## MgBe2N2 in P-3m1
diffusion Monte Carlo on cohesion (with LDA's fixed nodes) results
DMC atomization energy per atom: 4.78 eV per atom

## AgInCr4S8 thiospinel
r²SCAN results
bulk modulus B0: 88 GPa

## Zr2Ir3Pt3 in P4mm
r²SCAN results
negative of the reaction energy for N2 uptake: 1.42 eV per molecule
N2 uptake by weight in the first reaction step: 1.4 %

## MoNiIrSi2 in P21/m
r²SCAN results
atomic volume: 13.2 A^3/atom

## HBO2 (001) surface in P212121
r2SCAN+rVV10 results
surface formation energy: 0.42 J/m²

## TiNiPd6Te in I4/mmm
r²SCAN results
E_form: -0.38 eV per atom

## MnCo3Ga8 in P4/mmm, (310) surface
r²SCAN results
surface formation energy: 1.40 J/m²

## Li4MgZnO4 in I-42m
r²SCAN results
net spin moment: 0.00 μB per atom

## CaPb(AsO4)2 in I-4m2
r²SCAN results
bulk modulus B0: 108 GPa

## LiNd2RuO6 in P21/c
r²SCAN results
remark: 4f moments left out
maximum local magnetic moment: 1.56 Bohr magnetons
saturation magnetisation μ_0M_s: 0.00 T
energy of the lowest non-ferromagnetic order relative to the ferromagnetic state: -16 meV per magnetic atom

## ZnCoO2 in P3m1
r2SCAN+U results
atomic volume: 11.9 A^3/atom

## AuSn2SiAs3 in Pbam
r2SCAN+rVV10 results
atomic volume: 23.4 A^3/atom

## BiInWSe5 in P-1
r2SCAN+rVV10 results
atomic volume: 25.2 A^3/atom

## HoNiPb5 in Pm
r²SCAN results
atomic volume: 27.1 A^3/atom

## Au2(O2)F6 in Ibam
r2SCAN+rVV10 results
density: 5.79 g cm⁻³
energy relative to competing phases: 23 meV per atom
cohesive energy (E_coh): 2.78 eV per atom

## Cs8CrAs14O4 in C2
r2SCAN+rVV10 results
G-modulus: 4 GPa
modulus of elasticity: 11 GPa

## VAu5BeSb3 in Pmm2
r2SCAN+rVV10 results
atomic volume: 19.5 A^3/atom

## tetragonal HfO2
r²SCAN results
density: 10.50 g cm⁻³
cohesive energy (E_coh): 7.77 eV per atom
expt.: HfO2 (monoclinic, P21/c): cohesive energy = 7.81 eV per atom (atomization enthalpy at 298 K, thermochemical cycle); HfO2 (tetragonal, P42/nmc): density = 10.01 g/cm³ (high-temperature phase)

## Sb2O3 in Fd-3m
r²SCAN results
G-modulus: 14 GPa
modulus of elasticity: 33 GPa

## Mn2AlGe in P4/mmm
r²SCAN results
bulk modulus B0: 80 GPa

## NaLiCuOF2 in P-1
PET-OMat, harmonic, on a structure that the potential relaxed and DFT didn't results
MLIP-predicted lowest ω_opt(Γ) (< 0 if imaginary): 8 cm-1
MLIP highest zone-center phonon frequency without the non-analytical correction: 555 cm-1
phonon ω_min over cell-doubling q (ML potential, < 0 if imaginary): -31 cm-1
largest imaginary phonon frequency from a machine-learning potential (given as negative, 0 if none): -32 cm-1
highest phonon wavenumber calculated with a machine-learning force field: 606 cm-1

## Zr2Be2Te in P-6m2
r²SCAN results
G-modulus: 70.2 GPa
modulus of elasticity: 173 GPa

## LaMnNi2 in R-3m
r²SCAN results
maximum local magnetic moment: 3.59 Bohr magnetons
saturation magnetisation μ_0M_s: 0.70 T
magnitude of the spin polarisation P at the Fermi energy: 22 %
energy of the lowest non-ferromagnetic order relative to the ferromagnetic state: 41 meV per magnetic atom

## Mo2O5 in C2/c
r²SCAN results
density: 5.59 g cm⁻³
cohesive energy (E_coh): 5.71 eV per atom
DOS at the Fermi level: 0.339 per eV per atom

## Ti4Mn4N in Pmna
r²SCAN results
atomic volume: 13.5 A^3/atom

## La2PdIrO6 in Ima2
r²SCAN results
atomic volume: 14.2 A^3/atom

## CuZn3Ti4N8 in P1
r²SCAN results
maximum local magnetic moment: 0.41 Bohr magnetons
saturation magnetisation μ_0M_s: 0.00 T
energy of the lowest non-ferromagnetic order relative to the ferromagnetic state: -39 meV per magnetic atom

## ScAsS (110) surface in Cmcm
r²SCAN results
remark: perhaps lowered by a distortion
surface formation energy: 0.57 J/m²

## K3MnGa2O6(OH)4 in Cm
HSE results
calculated minimum direct band gap: 1.63 eV
calculated band gap including spin-orbit coupling: 1.53 eV

## CaFe2N3 in Cmc21
r²SCAN results
net spin moment: 0.00 μB per atom

## Sc3PdH4 in P4/mmm
r²SCAN results
atomic volume: 11.2 A^3/atom

## Cr2GaN in P63/mmc
r²SCAN results
G-modulus: 111 GPa
modulus of elasticity: 268 GPa